Ti3F6Br4Cl2 [C2/m, #12] / PW91 (remark: doubtful: it includes the strain energy of another functional's geometry) / formation energy from the elements: -2.37 eV atom⁻¹
ordered In0.5Al0.5As0.25P0.25Sb0.5 [Pm, #6] / GGA-PBE / formation energy from the elements: -0.19 eV atom⁻¹
WMoSTe3 [Pmc21] / MS2 (remark: doubtful: it includes the strain energy of another functional's geometry) / formation energy from the elements: -0.35 eV atom⁻¹
spinel trigermanium tetranitride / GGA-PBE / formation energy from the elements: 0.07 eV atom⁻¹ [lab value: Ge3N4 (phase not stated): formation enthalpy = -15.1 kcal/mol (298 K)]
PtPdSi2 [Pmn21] / GGA-PBE (remark: doubtful: it includes the strain energy of another functional's geometry) / formation energy from the elements: -0.61 eV atom⁻¹
strontium boride [Pm-3m, #221] / SCAN (remark: doubtful: it includes the strain energy of another functional's geometry) / formation energy from the elements: -0.50 eV atom⁻¹ [lab value: formation enthalpy = -50.4 kcal/mol, or -0.312 eV/atom (298 K)]
Nb2C [Pnma] / r²SCAN / formation energy from the elements: -0.64 eV atom⁻¹ [lab value: Nb2C (hexagonal): formation enthalpy = -186.2 kJ/mol, or -0.6433 eV/atom (298 K)]
polar orthorhombic zirconium(IV) oxide / GGA-PBEsol (remark: doubtful: it includes the strain energy of another functional's geometry) / formation energy from the elements: -3.53 eV atom⁻¹ [lab value: ZrO2 (phase not stated): formation enthalpy = -3.8023 eV/atom (298 K)]